First-principles data

[HSE06-D3//r²SCAN+rVV10] chlorine adatom on amorphous SiO2 with a surface OH density of 4.1 per nm², coverage of 0.69 nm⁻² (remark: the same calculation in r2SCAN+rVV10 missed its lab check; one small patch, and a learned potential made the glass; the surface is metastable, as it has a lower form): Ead (negative values indicate attraction to the surface) = -0.41 eV, adsorption energy per half Cl2 molecule consumed, free Cl2 as reference = 0.90 eV
[harmonic transition-state theory on r²SCAN+rVV10//rev-vdW-DF2] Al(CH3)2ClF(ads) → Al(CH3)2Cl(ads) + F(ads) on Al-terminated RuAl(100) (remark: the same calculation in rev-vdW-DF2 missed its lab check on barriers): lg(k_fwd/s⁻¹) at 200 °C = 5.4, lg(k_fwd/s⁻¹) at 300 °C = 6.4, lg(k_fwd/s⁻¹) at 400 °C = 7.1, log10 of the reverse rate constant in s⁻¹ at 300 °C, per site at unit coverages = 9.7